rSCAN gives a thin (111)-oriented layer of Mg2Ge (~11 Å thick) an ionization potential of 3.46 eV.
PBEsol gives a (001) slab of Ga2Al2SiO8 [C2/m] (22.4-Å-thick slab) a computed band gap of 1.78 eV.
MEAM (force field) predicts that Fe2Ni [P-3m1] has a volume of 11.6 Å³ per atom.
PBEsol gives MgCdZn2Se2S2 [Cm] an energy of formation of -0.84 eV per atom.
rev-vdW-DF2 predicts that a 2D sheet of PtPdSe2S2 [Pc] (1 monolayer) has a hole mass (harmonic mean over directions) of 0.921 m_e.
LDA gives Na [Fm-3m] a density of states within about 0.4 eV of the Fermi level of 0.507 states/eV per atom.
LDA predicts that a (0001) slab of beta-Si3N4 (4.4-Å-thick slab) has a computed smallest direct gap of 1.321 eV. As measured, bulk Si3N4 (c (cubic), Fd-3m) has a band gap of 4.8 eV.
r2SCAN predicts that a (110) slab of InGa [Pm-3m] (15.0-Å-thick slab) has a work function of 4.11 eV.
LDA gives a neutral Sb-site vacancy (V_Sb) (site 4 of 6) in GaAl5Sb6 [P3m1] (48-site supercell) a mean outward shift of the defect site's first shell of neighbours of -0.507 Å and a largest shift of a host atom of 1.088 Å.
PBEsol gives a (11-20) slab of CaMgGe2Si2 [R3m] (7.7-Å-thick slab) a surface energy of 0.92 J/m².
PBE predicts that a neutral In vacancy (next to 1 N) in In4NP2As [R3m] (32-atom cell) has a largest spin moment on one atom of 0.569 μB.
optB88-vdW gives a (110) slab of CsCl-type PdAl (8.6-Å-thick slab) a density of states within about 0.2 eV of the Fermi level of 0.387 states/eV per atom.
rSCAN predicts that the (110) surface of MgTe [F-43m] (16.1 Å film) has an ionization potential of 6.16 eV.
optB88-vdW gives a (010) slab of D011 NiAl3 (7.3-Å-thick slab) a density of states within about 0.2 eV of the Fermi level of 0.483 states/eV per atom.
r2SCAN gives a (110) slab of HfSnS4 [Imma] (5.2-Å-thick slab) an ionization potential of 6.25 eV.
PBEsol gives a (110) film of AlN (about 11 Å thick, with B for the outermost Al) a computed smallest direct gap of 1.413 eV.
PBEsol gives a (100) slab of PtNiSi2 [Pmn21] (3.5-Å-thick slab) a work function of 5.01 eV.
PBEsol predicts that InGaAsBi [R3m] has a computed band gap of 0.00 eV.
PBEsol predicts that Cd4Hg4TeS3Se4 [R3m] has a volume of 28.0 Å³ per atom.
LDA predicts that TiVCo2Si2 [P21/m] has a lattice constant a of 5.912 Å, a lattice constant b of 3.573 Å, a lattice constant c of 6.711 Å, a density of 6.393 g/cm³, a mean distance to the nearest neighbour of 2.316 Å and a β of the conventional cell of 90.74 °.
PET-OMat-S (machine-learned potential) gives a neutral Te-site vacancy (V_Te) (next to 3 Bi) in a sheet of GeBi2Te4 (vs. pure elements, 28 atoms/cell) a defect formation energy of 1.29 eV.
LDA+U gives a 2D sheet of CdMnCl4 [C2/m] (1 monolayer) a mean electron mass of 0.46 electron masses.
PBEsol gives the (001) surface of rock-salt KCl [Fm-3m] (15.6 Å film) a computed band gap of 5.04 eV. Experimentally, bulk KCl (NaCl structure, Fm-3m) has a band gap of 8.5 eV (approximate value).
rev-vdW-DF2 predicts that V6BiSb3 [R3m] (remark: doubtful: it includes the strain energy of another functional's geometry) has an energy of formation of -0.05 eV per atom.
r2SCAN predicts that a (100) slab of SnGe [Pmna] (6.4 Å thick hydrogen-passivated film) has a computed smallest direct gap of 1.389 eV.
PBEsol predicts that a (10-10) slab of 2H-AlP (13.4-Å-thick slab) has an electron affinity of 4.04 eV.
r2SCAN gives As substituting for Sb (site 1 of 4) in Ga3AlSb4 [P3m1] (1 in 16) a lattice constant a of 4.316 Å, a lattice constant c of 14.22 Å, a mean distance from the doped site to its 4 nearest neighbours of 2.530 Å and a change in volume per atom of -1.369 %.
PW91 predicts that a (001) slab of orthorhombic NaO4Cl [Cmcm] (10.7-Å-thick slab) has an ionization potential of 7.34 eV.
rSCAN gives an As atom occupying a Te lattice site (As_Te) in Cd2SeTe [R3m] (1 in every 7 substituted) (remark: doubtful: it includes the strain energy of another functional's geometry) a substitution energy of 1.48 eV.
PBEsol gives a (010) slab of Sb4Se3Te3 [C2/m] (8.3-Å-thick slab) a surface energy of 0.34 J/m².
PBE+U gives Ca3MnO4 [C2/m] a net moment of 0.62 μB per atom.
PBEsol+D3 predicts that Ge3SnSi2N8 [Pm] has an energy of formation of -0.52 eV per atom.